Simulation summary

SiH2 adsorbed on Si-terminated MnP-type RhSi(011) (axes b < a < c)
functional: RPBE//rev-vdW-DF2
remark: the same calculation in rev-vdW-DF2 missed its lab check
formation energy w.r.t. SiH₄(g) + H₂(g): -0.46 eV

rhombohedral BaTiO₃, strontium substituting for titanium
functional: r²SCAN with HSE06 band edges + a polaron self-interaction correction
ZPL of the conduction-band-to-defect transition (initial charge state -1): 3.30 eV
relaxation energy for electron capture in charge state -1: 1.23 eV
average phonon energy for electron capture in charge state -1: 53 meV
lower bound on the HR factor for electron capture at charge -1: 23.2
classical barrier for nonradiative electron capture in the -1 charge state: 0.87 eV
PL FWHM (300 K, electron capture, initial charge -1): 0.69 eV

gas-phase reaction MoFCl4 → MoCl4 + F
functional: ωB97M(2)//PBE0-D3(BJ)
enthalpy of bond dissociation at 298 K: 326.2 kJ/mol

Si0.5Ge0.5(100), with OH on each dimer's Si and H on its Ge, on alternate sides of the row, after replacing 1.6 OH per nm² by Cl, 1.23 nm² surface cell
functional: HSE06//r²SCAN+rVV10
remark: one random arrangement of the alloy; r2SCAN+rVV10 missed its lab check on level shifts
valence-band maximum (VBM) of the upper half-slab on the absolute vacuum scale: -5.36 eV
lowest empty level of the top half of the slab, measured from vacuum: -3.62 eV

reaction RuCp2* + O* → Ru(Cp)* + cyclo[CH(O)CHCHCHCH]* on Ru(10-15)
functional: harmonic transition-state theory on optB88-vdW//rev-vdW-DF2
remark: the same calculation in rev-vdW-DF2 missed its lab check on barriers; only an estimate, as no saddle converged
200 °C forward rate constant per site at unit coverages, log10(k/s⁻¹): -11.0
300 °C forward rate constant per site at unit coverages, log10(k/s⁻¹): -7.0
400 °C forward rate constant per site at unit coverages, log10(k/s⁻¹): -4.2
log10(k_rev/s⁻¹) at 300 °C, per site at unit coverages: -8.0

gaseous ZrCl3(OMe), name: trichloro(methoxo)zirconium
functional: ωB97X-D3(BJ)
zero-point vibrational energy (ZPVE): 1.244 eV

underdense amorphous InGaZnO₄ of density 5.53 g/cm³, In atom (bonded to 6 O; to 5 O without the defect; 3.25 Å from the defect) at interstitial H (charge -1; as a hydroxyl; nearest metals Ga at 2.6 Å, Ga at 2.7 Å, Zn at 2.8 Å, In at 2.9 Å and In at 3.0 Å)
functional: HSE06 on r²SCAN geometries
remark: such values missed their lab check, which had only other elements; a learned potential made the glass; metals trap two of the electrons, and in HSE06 such forms are almost never as stable as charge +1; includes a lasting rearrangement of the glass
¹¹⁵In quadrupolar coupling constant C_Q: 181 MHz

pair of neutral Sn and I atoms in vacuum, lowest-energy electronic solution found
functional: scalar-relativistic r²SCAN
HOMO energy at 2.4 Å: -3.92 eV

silicon (100)-(2×1) with a single hydrogen on each dimer atom, etch step (*Si)2(*SiH)SiH + HF(g) → (*Si)(*SiH)SiHF + *SiH (HF breaking the Si-Si back bond), 1.18 nm² surface cell
functional: transition-state theory on RPBE//r²SCAN+rVV10
remark: r2SCAN+rVV10 missed its lab check on barriers
lg(r/s⁻¹) per free surface site at 25 °C, starting from the gas at a pressure of 1 Torr: -24.7
lg(r/s⁻¹) per free surface site at 250 °C, starting from the gas at a pressure of 1 Torr: -12.7
lg(r/s⁻¹) per free surface site at 600 °C, starting from the gas at a pressure of 1 Torr: -6.1

baddeleyite (ZrO₂), nitrogen-tantalum pair (N_O–Ta_Zr), charge 0, at a 4-fold site of O, C1 symmetry, atom: the defect's N, with 1 Ta, 3 Zr and 3 O as neighbours
functional: RPBE at r²SCAN's lattice
Einstein wavenumber ν̃_E in the stiffest direction with the remaining atoms held fixed: 684 1/cm

Ir (Fm-3m), slip by 1/6[11-2] on (111)
functional: r²SCAN
slip vector magnitude: 1.570 Å

As_N at the 180° (101̄0) domain wall in wurtzite GaN, IDB*-type inversion domain wall (zigzag), defect in the 0 charge state, areal defect density 1/99 Å⁻²
functional: r²SCAN+rVV10
remark: not checked against measurements
defect binding energy at the domain wall, where positive values favour binding: 0.025 eV
magnitude of ΔE between the domains on either side of the wall: 0.000 eV

a-Si₂N₂O, reaction Si-O + HCl → Si-Cl + H-O of one molecule with one Si-O bond, for one representative 1.6 Å Si–O bond, attacked Si coordinated by 3 O and 1 N, leaving O by 2 Si, Si–O–Si angle 145°
functional: r²SCAN+rVV10
remark: a learned potential made the glass
ΔZPE of the pre-reaction complex (vs. free molecule + bare glass): 0.11 eV

a Si vacancy near the interface of Si3N4 on Si(001), 3.8 Å into the Si from interface 2, at a site bonded to 4 Si, Fermi level at the VBM of Si, against Si
functional: HISS
remark: one site in one model; includes a wider rearrangement of the stack; not converged with the cell's size; not checked against measurements
ΔE_f, charge state +1: 3.42 eV

hydroxylated bixbyite Y₂O₃(111) surface with 3.1 bridging OH groups per nm², C atom (in C6H6N; bonded to H and 2 C; C-C 1.39 to 1.40 Å) of the adsorbed product of the step OH* + aniline → NHPh* + H2O, adsorbed at an areal density of 0.52/nm²
functional: HSE06 ΔSCF on r²SCAN+rVV10 geometries
remark: not checked against measurements; the product may have lower forms
core-level C 1s binding-energy shift (relative to C bonded to H and 2 C in gaseous aniline, 1.39 and 1.40 Å from its heavy neighbours): -1.51 eV

gas-phase dissociation Si(NH2)(NMe2)3 → Si(NH2)(NMe2)2 + NMe2
functional: B2GP-PLYP-D3(BJ)//ωB97X-D3(BJ)
remark: not checked against measurements
dissociation energy at 0 K: 4.22 eV